Simulation summary

| Compound | Space group | Case | Method | Surface energy σ [J/m^2] |
|---|---|---|---|---|
| NiPdO3 (nickel palladium oxide) | No. 148 | (0001) surface plane, Ni termination above 3 O | r²SCAN+U | 0.98 |